Calculated properties

zinc-blende GaAs in F-43m, N on As's site next to a vacancy of Ga, charge -2, spin 1/2, about C1 symmetry, nucleus: As with 4 Ga at 2.45 to 2.50 Å, 4.16 Å from the atom with the most spin | hybrid DFT (HSE06) (remark: the isotropic part lacks core polarization; in a test radical the isotropic part was over 25% off the all-electron value) | smallest-magnitude principal value of the ⁷⁵As hyperfine tensor 6.63 MHz | ⁷⁵As A-tensor principal value (second largest in magnitude) 7.66 MHz | largest-magnitude principal value of the ⁷⁵As hyperfine tensor 57.2 MHz